[r2SCAN meta-GGA] SrMg2Cu2Ge2 (R-3m): abs. cross section per particle volume (small sphere in water, 400–700 nm) = 9.2 μm²/μm³, abs. cross section per particle volume (small sphere in water, 700–1350 nm) = 5.5 μm²/μm³
[r2SCAN+rVV10] RbK3S2 (P-4m2): electron effective mass = 0.37 mₑ
[r2SCAN+rVV10] KAgSe (P4/nmm): average Bader volume per K atom = 21.4 Å³, average Bader volume per Ag atom = 20.2 Å³, average Bader volume per Se atom = 34.5 Å³
[r2SCAN meta-GGA] Mg4RhPt3 (I4/mmm): interband ε2 at 3 eV = 8.7, interband ε2 at 5 eV = 5.3
[r2SCAN meta-GGA] YTa2B6 (P6/mmm): N(EF) = 0.21 per eV per atom
[r2SCAN shifted to the HSE06 gap] AgCu2PS4 (Pmn21): calculated onset–gap separation (E_onset − E_gap) = 0.25 eV, direct absorption onset at α = 10 μm⁻¹ = 3.20 eV, direct optical absorption coefficient α at λ = 589 nm = 0.00 per μm, ideal PCE at 0.5 μm absorber thickness (direct transitions only) = 8.3 %
[r2SCAN meta-GGA] La3Ag4Au4 (Immm): average Bader charge of La = 1.63 e, average Bader charge of Ag = -0.27 e, average Bader charge of Au = -0.95 e
[r2SCAN meta-GGA] Mg2Au3 (I4/mmm): average Bader volume per Mg atom = 5.6 Å³, average Bader volume per Au atom = 25.4 Å³
[r2SCAN+rVV10] V3O2Te4 (C2/m): rigidity modulus = 13.9 GPa, Young's modulus (Y) = 36.0 GPa, Poisson's coefficient ν = 0.29, crystal density = 5.42 g/cc, bulk modulus −V(∂P/∂V) = 18.0 GPa, elastic anisotropy index Aᵁ = 8.0
[r2SCAN meta-GGA] W3Ru (Pm-3n): calculated band gap with SOC = 0.00 eV
[r2SCAN meta-GGA] NbAuGaAl (Pmmm): gallium 4p occupation number per atom = 2.2, Ga 4p-band center vs. EF (occupied states) = -4.14 eV, aluminum 3p occupation number per atom = 2.1, Al 3p-band center vs. EF (occupied states) = -4.35 eV
[r2SCAN+rVV10] Cs3TlHg2Br8 (P-3m1): mean energy of the filled mercury 5d states measured from the valence band edge = -6.15 eV, bromine 4p occupation number per atom = 5.6, mean energy of the filled bromine 4p states measured from the valence band edge = -1.80 eV
[r2SCAN meta-GGA] FeCo2NiN (P4/mmm): average Bader charge of Fe = 0.76 e, average Bader charge of Co = 0.44 e, average Bader charge of Ni = -0.20 e, average Bader charge of N = -1.44 e
[r2SCAN meta-GGA] Ag8SeS2 (C2/m): perceptual lightness L* = 67, a* = 1, CIELAB yellow-blue coordinate b* = 4, CIELAB chroma C* = 4
[r2SCAN meta-GGA] BaMgInGe2 (I-4m2): magnitude of e²qQ/h at the Mg site = 1.29 MHz, highest zero-field quadrupole resonance frequency of the Mg nuclei = 0.388 MHz, In-site Vzz = 2.42 ×10²¹ V/m², EFG asymmetry parameter η at the In site = 0.00, magnitude of e²qQ/h at the In site = 45.1 MHz, highest zero-field quadrupole resonance frequency of the In nuclei = 7.52 MHz
[r2SCAN+SOC] YScPt2Sb2 (Pm): Eg (r2SCAN+SOC) = 0.52 eV
[r2SCAN meta-GGA] Ti3N2 (R-3c): N_3d(EF) of Ti in states/(eV·Ti atom) = 0.57, N_2p(EF) of N in states/(eV·N atom) = 0.060
[r2SCAN+U] RaYCuFeO5 (P4mm): Ra-site Vzz = 21.6 ×10²¹ V/m², EFG asymmetry parameter η at the Ra site = 0.00, Y-site Vzz = -1.03 ×10²¹ V/m², EFG asymmetry parameter η at the Y site = 0.00, Cu-site Vzz = -7.64 ×10²¹ V/m², EFG asymmetry parameter η at the Cu site = 0.00
[r2SCAN+rVV10] YAg(IO3)4 (Cc): oxygen 2p occupation number per atom = 4.9, mean energy of the filled oxygen 2p states measured from the valence band edge = -3.45 eV
[r2SCAN+U] Mn3V(PO4)6 (R3): μ_V = 0.05 Bohr magnetons
[r2SCAN meta-GGA] monoclinic Nb12O29: average Bader charge of Nb = 2.81 e, average Bader charge of O = -1.16 e
[r2SCAN meta-GGA] LaPd5InP2 (P4/mmm): elastic modulus c11 = 198 GPa, elastic modulus c12 = 99.0 GPa, elastic modulus c13 = 126 GPa, elastic modulus c33 = 182 GPa, elastic modulus c44 = 59.9 GPa, elastic modulus c66 = 35.2 GPa
[r2SCAN shifted to the HSE06 gap] LaAg(SO4)2 (P-1): direct absorption onset at α = 1 μm⁻¹ = 6.08 eV, calculated onset–gap separation (E_onset − E_gap) = 0.12 eV, direct absorption onset at α = 10 μm⁻¹ = 7.54 eV, direct optical absorption coefficient α at λ = 589 nm = 0.00 per μm, ideal PCE at 0.5 μm absorber thickness (direct transitions only) = 0.0 %
[r2SCAN shifted to the HSE06 gap] CsGaHP3O10 (P2/c): direct absorption onset at α = 1 μm⁻¹ = 7.87 eV, calculated onset–gap separation (E_onset − E_gap) = 0.86 eV, direct absorption onset at α = 10 μm⁻¹ = 8.73 eV, direct optical absorption coefficient α at λ = 589 nm = 0.00 per μm, ideal PCE at 0.5 μm absorber thickness (direct transitions only) = 0.0 %